Calculated properties

Task: estimate the r²SCAN result for Ti2Ru3As2 (space group R3m).
Answer: maximum phonon frequency 340 cm^-1, frequency of the highest longitudinal optical (LO) mode at the Γ point 332 cm^-1, average phonon frequency 203 cm^-1, Debye temperature from the first moment of the phonon density of states 389 K, widest gap in the phonon density of states 0 cm^-1 and zero-point vibrational energy (ZPVE) 37.7 meV per atom

Task: estimate the r²SCAN result for barium vanadium sulfide (space group Cc).
Answer: maximum phonon frequency 484 cm^-1, frequency of the highest longitudinal optical (LO) mode at the Γ point 484 cm^-1, average phonon frequency 201 cm^-1, Debye temperature from the first moment of the phonon density of states 386 K, widest gap in the phonon density of states 63 cm^-1 and zero-point vibrational energy (ZPVE) 37.4 meV per atom

Task: estimate the r²SCAN+rVV10 result for BaCa2Sb2 (space group P-3m1).
Answer: maximum phonon frequency 214 cm^-1, frequency of the highest longitudinal optical (LO) mode at the Γ point 206 cm^-1, average phonon frequency 118 cm^-1, Debye temperature from the first moment of the phonon density of states 226 K, widest gap in the phonon density of states 18 cm^-1 and zero-point vibrational energy (ZPVE) 21.9 meV per atom

Q: What does r²SCAN give for Ga2Y (space group P6/mmm)?
A: The maximum phonon frequency is 282 cm^-1, the average phonon frequency is 148 cm^-1, the Debye temperature from the first moment of the phonon density of states is 284 K, the widest gap in the phonon density of states is 0 cm^-1, the zero-point vibrational energy (ZPVE) is 27.5 meV per atom and the heat capacity per unit mass at constant volume and 298 K is 0.312 kJ/(kg K).

Q: What does r²SCAN give for GeNb2O6 (space group R3m)?
A: The maximum phonon frequency is 962 cm^-1, the frequency of the highest longitudinal optical (LO) mode at the Γ point is 956 cm^-1, the average phonon frequency is 347 cm^-1, the Debye temperature from the first moment of the phonon density of states is 665 K, the widest gap in the phonon density of states is 93 cm^-1 and the zero-point vibrational energy (ZPVE) is 64.5 meV per atom.

Q: What does r²SCAN+U give for Cs4CaNi3F12 (space group R-3m)?
A: The maximum phonon frequency is 480 cm^-1, the average phonon frequency is 215 cm^-1, the Debye temperature from the first moment of the phonon density of states is 412 K, the widest gap in the phonon density of states is 28 cm^-1, the zero-point vibrational energy (ZPVE) is 39.9 meV per atom and the heat capacity per unit mass at constant volume and 298 K is 0.458 kJ/(kg K).

Q: What does r²SCAN+rVV10 give for GeS (space group P3m1)?
A: The maximum phonon frequency is 385 cm^-1, the frequency of the highest longitudinal optical (LO) mode at the Γ point is 385 cm^-1, the average phonon frequency is 189 cm^-1, the Debye temperature from the first moment of the phonon density of states is 362 K, the widest gap in the phonon density of states is 103 cm^-1 and the zero-point vibrational energy (ZPVE) is 35.1 meV per atom.

Q: What does r²SCAN give for KVO3 (space group Pbcm)?
A: The maximum phonon frequency is 1018 cm^-1, the frequency of the highest longitudinal optical (LO) mode at the Γ point is 1018 cm^-1, the average phonon frequency is 354 cm^-1, the Debye temperature from the first moment of the phonon density of states is 679 K, the widest gap in the phonon density of states is 138 cm^-1 and the zero-point vibrational energy (ZPVE) is 65.8 meV per atom.

Q: What does r²SCAN+U give for LaMnF5 (space group C2/c)?
A: The maximum phonon frequency is 562 cm^-1, the frequency of the highest longitudinal optical (LO) mode at the Γ point is 562 cm^-1, the average phonon frequency is 216 cm^-1, the Debye temperature from the first moment of the phonon density of states is 415 K, the widest gap in the phonon density of states is 0 cm^-1 and the zero-point vibrational energy (ZPVE) is 40.2 meV per atom.

Q: What does r²SCAN give for Ag2InGaS4 (space group I-4)?
A: The maximum phonon frequency is 368 cm^-1, the frequency of the highest longitudinal optical (LO) mode at the Γ point is 368 cm^-1, the average phonon frequency is 182 cm^-1, the Debye temperature from the first moment of the phonon density of states is 350 K, the widest gap in the phonon density of states is 36 cm^-1 and the zero-point vibrational energy (ZPVE) is 33.9 meV per atom.

Task: estimate the r²SCAN+U result for SrMnSbO6 (space group P312) (remark: may be too low, without LO-TO splitting).
Answer: maximum phonon frequency 667 cm^-1

Task: estimate the r²SCAN result for Mg3Pt2Al (space group Fd-3m).
Answer: maximum phonon frequency 350 cm^-1, average phonon frequency 194 cm^-1, Debye temperature from the first moment of the phonon density of states 372 K, widest gap in the phonon density of states 18 cm^-1, zero-point vibrational energy (ZPVE) 36.1 meV per atom and heat capacity per unit mass at constant volume and 298 K 0.280 kJ/(kg K)

Q: What does r²SCAN give for Na2BaMg(PO4)2 (space group P-3)?
A: The maximum phonon frequency is 1147 cm^-1, the frequency of the highest longitudinal optical (LO) mode at the Γ point is 1147 cm^-1, the average phonon frequency is 428 cm^-1, the Debye temperature from the first moment of the phonon density of states is 820 K, the widest gap in the phonon density of states is 362 cm^-1 and the zero-point vibrational energy (ZPVE) is 79.5 meV per atom.

Task: estimate the r²SCAN result for cubic dizirconium carbide (space group Fd-3m).
Answer: maximum phonon frequency 609 cm^-1, average phonon frequency 304 cm^-1, Debye temperature from the first moment of the phonon density of states 584 K, widest gap in the phonon density of states 244 cm^-1, zero-point vibrational energy (ZPVE) 56.6 meV per atom and heat capacity per unit mass at constant volume and 298 K 0.314 kJ/(kg K)

Task: estimate the r²SCAN result for AgO6PtSr2 (space group P2_1/c) (remark: may be too low, without LO-TO splitting).
Answer: maximum phonon frequency 577 cm^-1

Task: estimate the r²SCAN result for cesium hexafluorohafnate (space group P-3m1).
Answer: maximum phonon frequency 582 cm^-1, average phonon frequency 204 cm^-1, Debye temperature from the first moment of the phonon density of states 390 K, widest gap in the phonon density of states 193 cm^-1, zero-point vibrational energy (ZPVE) 37.8 meV per atom and heat capacity per unit mass at constant volume and 298 K 0.358 kJ/(kg K)